Calculated properties

The initial uptake of (2,4-dimethylpentadienyl)(ethylcyclopentadienyl)ruthenium with no inhibitor on bare cubic TaN(100), distorted versus amorphous SiO2 with 4.1 OH per nm² (precursor gas at 10 Pa) was studied in transition-state theory on rev-vdW-DF2//r2SCAN+rVV10 (no better than guessing on published processes) (remark: this method missed its lab check on sticking probabilities; first steps on ideal surfaces, not a film's selectivity; one patch of a glass that a learned potential made; the limits are for a further step that takes 1 s or no time; the slab has a lower form; this approach missed its lab check on selectivity; uptake on SiO2 is rough; uptake on TaN(100) may be too high), where its lower limit of log10 of the uptake rate on TaN(100) over that on SiO₂ at 150 °C equals 0.1 and its log10 of the TaN(100)/SiO₂ uptake rate ratio, upper limit, at 150 °C equals 9.6.